First-principles data

* intermetallic Sc₂RuGa₂ (space group C2/m): DFT (r2SCAN) unscreened Drude plasma energy 2.91 eV, lowest unscreened intraband plasma energy over electric-field directions 1.47 eV, energy of the lowest plasmon mode 15.12 eV, LSPR quality factor −ε′/ε″ (λ = 633 nm) 0.00, total solar absorptance of an opaque surface 44 %, daylight transmission at 10 nm thickness 26 %